Calculated properties

| compound | symmetry | case | theory | remark | result |
|---|---|---|---|---|---|
| RhCu₅Ir₃ | Imm2 | - | MACE-MPA-0 (machine-learned potential) | - | G_VRH 65.16 GPa; Young's modulus E in the Hill approximation 176.0 GPa; polycrystalline Poisson's ratio ν (Hill average) 0.350; speed of sound (longitudinal, polycrystalline) 4.495 km/s; speed of sound (shear waves, polycrystal) 2.157 km/s; θ_D from the mean sound velocity 306.0 K |
| V₄Pd₅Pt₃ | C2 | (001) plane strained biaxially by +4.5%, remaining dimensions unchanged | PET-OMat-S (machine-learned potential) | - | elastic strain energy 70.31 meV/atom; average in-plane stress (tensile positive) 15.42 GPa |
| NbMoTi₆ | P4/mmm | - | DFT (PBEsol) | - | cell volume per atom 16.4 Å³ per atom |
| Pb2MgSbBi | Cmc21 | - | r2SCAN meta-GGA | - | θ_D from the mean sound velocity 144.3 K |
| Al₂B₂PAs₃ | Cm | - | HSE06 hybrid DFT | - | calculated bandgap 1.20 eV |
| InGa₃BP₅ | R3m | -0.75% equibiaxial strain in (112̄0) | GW (G₀W₀@r2SCAN) | - | calculated bandgap 0.87 eV |
| Mo₅CoPd₃Pt | Pmm2 | - | MACE-MPA-0 (machine-learned potential) | - | G_VRH 106.3 GPa; Young's modulus E in the Hill approximation 277.8 GPa; polycrystalline Poisson's ratio ν (Hill average) 0.306; speed of sound (longitudinal, polycrystalline) 5.694 km/s; speed of sound (shear waves, polycrystal) 3.008 km/s; θ_D from the mean sound velocity 407.0 K |
| TiRh | P4/mmm | +1% biaxial strain in the (001) plane | DFT (PBEsol) | doubtful | elastic strain energy 1.987 meV/atom |
| Ta₈Mo | I4/mmm | - | DFT (PBEsol) | - | density of states within about 0.2 eV of the Fermi energy 1.148 states/eV per atom; G_VRH 74.29 GPa; Young's modulus E in the Hill approximation 199.8 GPa; elastic tensor component C11 315.0 GPa; elastic tensor component C12 165.9 GPa; elastic tensor component C13 160.6 GPa |
| PbAl₂S₄ | I422 | - | DFT (PBEsol) | - | CBM effective mass 0.27 mₑ |
| BaSrCl4 | P4/mmm | +0.8% biaxial strain in the (110) plane | DFT-LDA | - | CBM effective mass 0.39 mₑ |
| GaBSb₂ | R3m | - | r2SCAN meta-GGA | - | E_f 0.21 eV/atom |